First-principles data

crystal, case, method, remark, shortest bond length between an Ru atom of the adsorbate and an Ta atom of the surface [Å]
"RuCp2 adsorbed on bare θ-TaN(0001), ending in Ta", associative (non-dissociative) adsorption at 1.12 nm⁻², rev-vdW-DF2, "partly dissociated, with a bond stretched by over 18%; the surface is metastable, as it has a lower form", 2.61